Crystal; Symmetry; Method; r²SCAN+U emission energy E_em of Mn²⁺ [eV]
Cd(OH)2·2H2O; C2/m, no. 12; r2SCAN+U, scaled to measurement; 1.72
anhydrite (CaSO4); Cmcm; r2SCAN+U, scaled to measurement; 2.56
strontium zinc chloride (SrZnCl4); I41/a, no. 88; r2SCAN+U, scaled to measurement; 2.34
Ca2MgSi2O7; P-421m; r2SCAN+U, scaled to measurement; 2.41
Cd1 O6 P2; I-4, no. 82; r2SCAN+U, scaled to measurement; 2.36
calcium tin oxide (CaSnO3); Pnma, no. 62; r2SCAN+U, scaled to measurement; 2.01
potassium thallium zinc fluoride (KTlZn2F6); Fm-3m, no. 225; r2SCAN+U, scaled to measurement; 2.12